1. RbCuSe (P4/nmm): HSE06 computed smallest direct gap 1.33 eV
2. Bi2YLi3 (I-42d): HSE06 computed smallest direct gap 1.77 eV
3. aurous chloride (P21/m): HSE06 computed smallest direct gap 3.41 eV
4. Ti5Se4S2Cl8 (P3): HSE06 computed smallest direct gap 0.78 eV
5. chalcopyrite copper indium selenide (I-42d): HSEsol computed smallest direct gap 0.80 eV, ρ 5.83 g/cm3, formation energy with respect to competing phases -71 meV/atom [lab value: band gap = 1.02 eV (chalcopyrite, approximate), density = 5.74 g/cm³ (chalcopyrite)]
6. NaBaVO4 (P1): r2SCAN+U computed smallest direct gap 4.16 eV
7. Au2Cu3Na5O10 (P-1): HSE06 computed smallest direct gap 2.38 eV
8. NaClF2 (R-3m): HSE06 computed smallest direct gap 4.23 eV